Simulation summary

[MACE-MPA-0 (machine-learned potential)] CrTiHfN3 (space group P3m1) (remark: not the ground state): lowest optical phonon frequency at Γ (imaginary shown as negative) = 96.09 cm^-1
[GGA-PBEsol] Fe5Pt3Pd2 (space group P4/mmm), (110) surface, 7.6 Å film: net spin moment = 1.70 Bohr magnetons per atom
[r2SCAN meta-GGA] Sr3SSe2 (space group Immm), (010) facet, 9.2 Å thick layer: surface energy per unit area = 0.42 J/m²
[LMBJ] ordered CdSe0.5Te0.5 (space group I-42d), Bi substituting for Te (Bi_Te), on 1 of 8 sublattice sites: largest atomic spin magnetic moment = 0.331 μB
[r2SCAN meta-GGA] MnGa2O4 (manganese gallate) (space group C2/m), (010) facet, 4.5 Å thick layer (remark: not the ground state): net spin moment = 0.71 Bohr magnetons per atom
[GGA-PBEsol] NbRh (space group P4/mmm), Sb substituting for Rh (Sb_Rh), on 1 of 16 sublattice sites (remark: doubtful): ΔE_sub = 0.05 eV
[rVV10] PoSbBr (space group P3m1): volume = 34.8 A^3/atom
[r2SCAN meta-GGA] HfNbCSn (space group P63mc): cell parameter a = 3.261 Å, c lattice constant = 14.31 Å, theoretical density = 10.13 g cm⁻³, avg. NN distance rNN = 2.423 Å, smallest interatomic separation = 2.233 Å
[r2SCAN+rVV10] CuSiO3 (space group Pmma) (remark: not the ground state): largest atomic spin magnetic moment = 0.696 μB
[HSE06 hybrid DFT] IrPTe (space group Pca21), S substituting for P, 1 in 8 (remark: doubtful: it includes the strain energy of another functional's geometry): ΔE_sub = 1.47 eV
[AM05] SrNbO3 (space group I4/mcm): DOS within ~0.4 eV of EF = 0.276 states/eV per atom
[r2SCAN meta-GGA] AgGaAl5 (space group P4/mmm), neutral vacant Ag site (Va_Ag), 28-atom cell, chemical potentials of the pure elements: defect formation energy = 1.03 eV
[r2SCAN+SOC] Ca3Pd9B2Ge (space group P-3), Sc substituting for Ca (Sc_Ca) (12-fold site), on 1 of 9 sublattice sites: DOS within ~0.4 eV of EF = 0.324 states/eV per atom
[r2SCAN+SOC] CdHg2S2Se (space group Cmc2_1) (remark: doubtful: it includes the strain energy of another functional's geometry): ΔEf = -0.43 eV per atom
[HSE06 hybrid DFT] Zr2WSi2 (space group P4/mbm), neutral vacant W site (Va_W), 30-atom host supercell: DOS within ~0.4 eV of EF = 0.305 states/eV per atom
[GGA-PBEsol] AuTe2Cl (space group Cm), (010) facet, 4.0 Å thick layer: surface energy per unit area = 0.35 J/m²